Computed values

Task: estimate the rev-vdW-DF2 result for Hhfac adsorbed on Rh(211) (Hhfac: hexafluoroacetylacetone (enol)).
Answer: d(O_ads–Rh_surf), shortest 2.10 angstrom, d(C_ads–Rh_surf), shortest 2.12 angstrom, maximum O-C bond length within the adsorbate 1.40 angstrom, r_max(C–C), adsorbate-internal bonds 1.53 angstrom and maximum C-F bond length within the adsorbate 1.37 angstrom